{"compound": "[Sn(H₃SiO₄)(OH)₄(H₂O)]⁻(aq)", "system": "octahedral, singlet, ligand bound by 1 O, protonated at O ×3; ligand, in any protonation state: silicate", "method": "B3LYP-D4/C-PCM with no outer waters", "maximum harmonic vibrational wavenumber [cm-1]": 3818}
{"compound": "aqueous-phase [TaO(C₆H₈N₃O₂)(OH)₂]", "system": "distorted octahedral, singlet, ligand bound by 1 amine N, 1 carboxyl O and 1 ring N, protonated at ring N; ligand, in any protonation state: L-histidinate", "method": "B3LYP-D4/C-PCM with no outer waters", "maximum harmonic vibrational wavenumber [cm-1]": 3820}
{"compound": "[Ba(C₆H₅O₇)(H₂O)₅]⁻(aq)", "system": "distorted dodecahedral, singlet, ligand bound by 1 alcohol OH and 2 carboxyl O, protonated at coordinated alcohol O; ligand, in any protonation state: citrate", "method": "B3LYP-D4/C-PCM with no outer waters", "maximum harmonic vibrational wavenumber [cm-1]": 3851}
{"compound": "[WCl(OH)₄(H₂O)]⁻(aq)", "system": "triplet state, octahedral geometry", "method": "B3LYP-D4/C-PCM with no outer waters", "maximum harmonic vibrational wavenumber [cm-1]": 3821}
{"compound": "[Cu(NH₃)₂(H₂O)₄]3+ (solvent: water)", "system": "triplet state, octahedral geometry", "method": "B3LYP-D4/C-PCM with no outer waters", "maximum harmonic vibrational wavenumber [cm-1]": 3789}
{"compound": "Y(HSO₄)(H₂O)₈²⁺ (aq)", "system": "tricapped trigonal prismatic, singlet, ligand bound by 1 sulfuryl O, protonated at sulfuryl O; ligand, in any protonation state: sulfate", "method": "B3LYP-D4/C-PCM with no outer waters", "maximum harmonic vibrational wavenumber [cm-1]": 3838}
{"compound": "Ga(C₂H₃N₃)₂(OH)(H₂O)₃²⁺ (aq)", "system": "octahedral, singlet, ligand bound by 2 ring N, protonated at ring N ×2; ligand, in any protonation state: 1,2,4-triazole", "method": "B3LYP-D4/C-PCM with no outer waters", "maximum harmonic vibrational wavenumber [cm-1]": 3814}
{"compound": "aqueous [Co(NO3)3(H2O)3]⁻", "system": "octahedral, quartet, ligand bound by 3 O; ligand, in any protonation state: nitrate", "method": "B3LYP-D4/C-PCM with no outer waters", "maximum harmonic vibrational wavenumber [cm-1]": 3802}
{"compound": "Cr(C₄H₅O₆)(H₂O)₄²⁺ (aq)", "system": "octahedral, quartet, ligand bound by 1 alcohol OH and 1 carboxyl O, protonated at alcohol O, carboxyl O and coordinated alcohol O; ligand, in any protonation state: L-tartrate", "method": "B3LYP-D4/C-PCM with no outer waters", "maximum harmonic vibrational wavenumber [cm-1]": 3794}
{"compound": "Sn(C₂H₈N₂)(C₂H₉N₂)(OH)²⁺ (aq)", "system": "distorted seesaw, singlet, ligand bound by 3 amine N, protonated at amine N; ligand, in any protonation state: ethylenediamine", "method": "B3LYP-D4/C-PCM with no outer waters", "maximum harmonic vibrational wavenumber [cm-1]": 3796}
{"compound": "aqueous-phase [Pt(C₃H₂O₄)(OH)₂(H₂O)₂]", "system": "octahedral, singlet, ligand bound by 2 carboxyl O; ligand, in any protonation state: malonate", "method": "B3LYP-D4/C-PCM with no outer waters", "maximum harmonic vibrational wavenumber [cm-1]": 3762}
{"compound": "aqueous species Cr(C₆H₆O₇)(H₂O)₄⁺", "system": "octahedral, quartet, ligand bound by 1 alcohol O and 1 carboxyl O, protonated at carboxyl O ×2; ligand, in any protonation state: citrate", "method": "B3LYP-D4/C-PCM with no outer waters", "maximum harmonic vibrational wavenumber [cm-1]": 3805}